Task: estimate the r2SCAN+rVV10 result for Zr2NiIr3 (R-3m) (remark: doubtful: it includes the strain energy of another functional's geometry).
Answer: heat of formation -0.74 eV/atom

Q: What does r²SCAN give for a (001) slab of ScZr8 (about 9 Å thick, with Y for the outermost Sc)?
A: The vacuum work function is 3.75 eV.

Task: estimate the GGA-PBEsol result for substitutional Pd on the Cu site (next to 1 Ag, 1 Co and 10 Cu) in AgCoCu5 (P1, no. 1) (1 in 20).
Answer: D(E) averaged from about 0.4 eV below to about 0.4 eV above EF 0.669 states/eV per atom, net spin magnetisation per cell 0.086 μ_B and largest atomic spin magnetic moment 1.596 μ_B

Q: What does DFT-LDA give for a neutral Al vacancy (14-fold site) in Rh2NiAl3 (P4/mmm) (24-atom cell)?
A: The D(E) averaged from about 0.4 eV below to about 0.4 eV above EF is 0.330 states/eV per atom.

Task: estimate the DFT-LDA result for CoPt5 (110) (P4/mmm, no. 123) (7.7 Å film).
Answer: vacuum work function 5.61 eV

Q: What does DFT-LDA give for a two-dimensional (2D) nanosheet of HfS8SnV2 (Pm, no. 6) (2 layers)?
A: The net spin moment is 0.14 μ_B/atom.

Task: estimate the r²SCAN result for substitutional Cu on the Mg site in Ba2Mg3Zn (R-3m, no. 166) (1 in 12).
Answer: unit-cell parameter a 6.368 Å, cell length c 15.85 Å, mean distance between the dopant and its 6 nearest neighbours 3.059 Å and relative variation of the volume per atom -1.410 %

Q: What does GGA-PBEsol give for AlCu2Pd (110) (F-43m, no. 216) (8.3 Å film)?
A: The vacuum work function is 4.85 eV.